DFT results

| Crystal | Case | Functional | Remark | Result |
|---|---|---|---|---|
| nitrided SiO2 on Si0.75Ge0.25(110) strained to Si | model's 10 Si atoms bonded to three O and one N in the amorphous SiO2 in a stack | PBEsol on HSE06 geometries | atoms' shifts narrowly missed their lab check; one small model of the interface; the frozen core made Si's shifts 12% too large in test molecules; includes this model's interface dipole | ⟨ΔE_B⟩ of Si 2p (initial state, zero at the mean line inside the Si0.75Ge0.25) 1.17 eV; lowest initial-state shift ΔE_B of the Si 2p level relative to its mean in the interior of the Si0.75Ge0.25 1.01 eV; maximum initial-state Si 2p binding energy with the mean line inside the Si0.75Ge0.25 taken as zero 1.31 eV |
| HfSiO4 on (001)-oriented Si | model's 10 Si atoms bonded to two O and two Si in the Si in a stack | PBEsol on HSE06 geometries | atoms' shifts narrowly missed their lab check; one small model of the interface; the frozen core made Si's shifts 12% too large in test molecules | average initial-state Si 2p core-level shift relative to the mean binding energy inside the silicon 0.86 eV; lowest value of the initial-state Si 2p core-level shift (CLS) with the mean line inside the Si taken as zero 0.52 eV; highest initial-state silicon 2p binding energy minus the corresponding mean inside the Si 1.30 eV |
| 4H-SiC(1-100)/SiO2 interface structure | model's 2 Si atoms bonded to three C and one H in the 4H-SiC in a stack | PBEsol on HSE06 geometries | atoms' shifts narrowly missed their lab check; one small model of the interface; the frozen core made Si's shifts 12% too large in test molecules | mean initial-state Si 2p binding-energy shift (relative to the mean line inside the 4H-SiC) -0.43 eV; lowest initial-state Si 2p binding-energy shift (relative to the mean line inside the 4H-SiC) -0.54 eV; highest initial-state Si 2p binding-energy shift (relative to the mean line inside the 4H-SiC) -0.33 eV |
| nitrided SiO2 on Si(001) | model's 12 Si atoms bonded to three O and one N in the amorphous SiO2 in a stack | PBEsol on HSE06 geometries | atoms' shifts narrowly missed their lab check; one small model of the interface; the frozen core made Si's shifts 12% too large in test molecules; includes this model's interface dipole | average initial-state Si 2p core-level shift relative to the mean binding energy inside the silicon 1.47 eV; lowest value of the initial-state Si 2p core-level shift (CLS) with the mean line inside the Si taken as zero 1.23 eV; highest initial-state silicon 2p binding energy minus the corresponding mean inside the Si 1.71 eV |